Computed values

HfMoN₆Zr₄ in Pm, neutral Mo-on-Zr antisite (Mo_Zr) (site 2 of 4), supercell of 24 atoms by HSE -> density of states within about 0.4 eV of the Fermi level 0.347 states/eV per atom